DFT results

Compound	Symmetry	Case	Method	Remark	Result
[Zn(C3H3O4)(H2O)5]⁺ dissolved in water	-	octahedral, singlet, ligand bound by 1 carboxyl O, protonated at carboxyl O; ligand, in any protonation state: malonate	B3LYP-D4/C-PCM with no outer waters	-	O–H bond length of the H with the most positive partial charge 0.971 angstrom; vibrational ZPE 496.8 kJ mol⁻¹; co-ordination number of the zinc centre 6
zinc-blende InP	F-43m	O on P's site, charge 0, spin 1/2, about Td symmetry, nucleus: P with 4 In at 2.55 to 2.58 Å, 4.09 Å from the atom with the most spin, mean of 12 alike	HSE06	-	site spin magnetisation (Voronoi-cell integration) 0.022 electrons; s-orbital spin population in the atom's PAW sphere 0.003 electrons; net p-electron spin within the atom's projector augmented-wave sphere 0.009 electrons; d-projected spin magnetization within the atom's PAW sphere 0.001 electrons
the reaction Si(CH3)(OC(CH3)(CHC(CH3)(O)))* → SiOC(CH3)(CHC(CH3)(O))* + CH3* on Cu(111)	-	-	RPBE//rev-vdW-DF2	not checked against measurements	surface reaction energy ΔE, each adsorbate in its own cell 0.94 eV
a-In2O3	-	O atom (bonded to 3 In; 2.76 Å from the defect) at interstitial H (charge -1; as H on metal; nearest metals In at 1.9 Å, In at 2.0 Å, In at 2.9 Å, In at 3.1 Å and In at 3.1 Å)	r2SCAN	such values missed their lab check; a learned potential made the glass; usually not the lowest form at this charge	nuclear quadrupole coupling constant C_Q of ¹⁷O 5.23 MHz; η (EFG) 0.43
gaseous Ta(iPr)Cl4	-	-	PBE0-D3(BJ)	-	d(Ta-C), centre to ligand 2.143 angstrom; r_min(Ta–Cl), centre to ligand 2.268 angstrom; longest Ta–Cl coordination distance at the Ta center 2.321 angstrom; intrinsic atomic orbital charge on the central Ta 1.34 e; Bader charge of the central Ta atom 2.50 e
reaction NH2* → NH* + H* on Si-terminated ZrSi2(021) (axes c < a < b)	-	-	RPBE//rev-vdW-DF2	-	barrier height from the adsorbed reactant to the transition state 1.39 eV
amorphous In-Zn-O with In:Zn = 1:3	-	O atom (bonded to 1 In and 3 Zn; 3.33 Å from the defect) at an O vacancy (charge 0; the missing O was bonded to 1 In and 3 Zn; nearest metals Zn at 1.7 Å, Zn at 1.8 Å, In at 2.0 Å, Zn at 2.4 Å and In at 3.3 Å)	HSE06 on r²SCAN geometries	such values missed their lab check; a learned potential made the glass	nuclear quadrupole coupling constant C_Q of ¹⁷O 1.95 MHz
the second transition state in the aqueous cleavage of the Si-As bond of SiH2(OH)-AsH2 (a cluster model of arsenic-doped silicon) by HF2⁻	-	3 further explicit waters, etchant at 1 mol/L, associative path; at this point: Si-As breaks and H transfer	ωB97M-V/SMD//B3LYP-D4	-	bond order (Wiberg) of the Si–As linkage to the departing fragment 0.34; IAO charge on the central Si atom 1.33 e; IAO-derived partial atomic charge on the As being displaced -0.29 e
amorphous Si3N4 surface with 4.3 NH2 nm⁻² and 4.3 NH nm⁻²	-	trihydrido(trimethylamine)aluminium adsorbed, 1.16 nm² surface unit cell	optB88-vdW//r²SCAN+rVV10	not checked against measurements; one patch of a glass that a learned potential made; the slab has a lower form	molecular ΔE_ads (negative for binding) -1.15 eV
wurtzite BeO	P63mc	vacancy of O, charge +2	r2SCAN	such values missed their lab check	mean initial-state O 1s binding energy shift from the pristine crystal for 3 atoms at 2.7 Å from the defect centre, 3rd highest in value of 3 inequivalent sets there 1.37 eV; mean initial-state O 1s binding energy shift from the pristine crystal for 8 atoms at 2.7 Å from the defect centre, 2nd highest in value of 3 inequivalent sets there 1.49 eV; initial-state O 1s core-level binding-energy shift relative to the perfect crystal (single atom 2.7 Å from the defect center, highest value among 3 inequivalent sites at that distance) 1.54 eV
Si3N4 on polar-face Al0.25Ga0.75N	-	N atom (bonded to 3 Ga at 1.86 to 1.88 Å; 4.0 Å from the defect's centre; 0.8 Å into the Al0.25Ga0.75N from the interface at the N face (000-1) of Al0.25Ga0.75N) at a Si dangling bond (backed by three N) (charge -1; 1.0 Å into the amorphous Si3N4 from the interface at the N face (000-1) of Al0.25Ga0.75N) in a stack	HSE06 ΔSCF	atoms' shifts narrowly missed their lab check; one small model of the interface	N 1s XPS peak shift towards higher binding energy from the mean peak position inside defect-free Al0.25Ga0.75N -1.16 eV
NH3-assisted hydrolysis of the Ga–P bond in the GaP cluster model Ga(OH)2(H2O)-PH2 in aqueous solution	-	3 additional explicit water molecules, 1 M etchant, hydrolysis	LC-ωPBE-D3(BJ)/SMD//B3LYP-D4	this method missed its lab check; includes the metal's uptake of water; the metal may hold too few waters	G(reactant complex) − G(separated reactants) at 25 °C -24.6 kJ mol⁻¹; free energy of TS1 (H transfer) relative to isolated reactants at 25 °C 41.9 kJ mol⁻¹; free energy ΔG of the uncleaved intermediate (no group other than water added to the metal) measured from the separate reactants at 25 °C 0.4 kJ mol⁻¹; relative Gibbs energy of the post-reaction complex (25 °C, separated reactants as zero) -28.0 kJ mol⁻¹
gaseous RuCl(CO)4	-	name: tetracarbonylchlororuthenium	ωB97X-D3(BJ)	-	minimum stockholder (Hirshfeld) spin population summed over C and O of one carbonyl ligand 0.06; maximum Hirshfeld spin on an individual carbonyl ligand 0.09
the aqueous cleavage of the Si-O bond of Si(OH)2-O in the ring Si(OH)2O(SiH2O) (a cluster model of strained SiO2) by water	-	3 further explicit waters, in pure water, associative path	ωB97M-V/SMD//B3LYP-D4	this method missed its lab check	electronic energy of the post-reactive complex measured from the reactants at infinite separation -141.4 kJ mol⁻¹
model 4 of the SiO2/Si(001) interface	-	O atom (bonded to 2 Si at 1.62 Å with an angle of 125°; 7.5 Å into the amorphous SiO2 from the interface) in a stack	PBEsol ΔSCF on HSE06 geometries	atoms' shifts narrowly missed their lab check; one small model of the interface	O 1s BE shift (reference: mean peak position inside the amorphous SiO2 film) 0.00 eV; initial-state contribution to the O 1s core-level shift relative to the mean line inside the amorphous SiO2 -0.07 eV; final-state term of ΔEB(O 1s) relative to the mean line inside the a-SiO2 0.07 eV
gaseous Ni(C5Me5)2	-	-	PBE0-D3(BJ)	-	d(Ni-C), centre to ligand 2.169 angstrom; intrinsic atomic orbital charge on the central Ni 1.12 e; Bader charge of the central Ni atom 0.80 e